Th₂SiC (#194) | DFT (r2SCAN) | E_f -0.4 eV per atom
CsCuMo₃O₁₀ (#62) | r2SCAN+U | E_f -1.9 eV per atom
CaGa₂Si₂ (#164) | DFT (r2SCAN) | magnetization M 0.0 μB per atom
TiGeF₆ (#146) | hybrid DFT (HSE06) | calculated energy band gap 5.0 eV
Sr₃(BO₃)₂ (0001) surface (#167) | DFT (r2SCAN) | surface formation energy 0.6 J m-2
TiW₂N₃ (#155) | DFT (r2SCAN) | E_f -0.9 eV per atom
ordered CsMo₃Se₁.₅S₁.₅ (#147) | r2SCAN+rVV10 | incompressibility 38 GPa
ordered CaSn₀.₅Ge₀.₅Te₂ (01-18) surface (#166) | DFT (r2SCAN) | surface formation energy 0.2 J m-2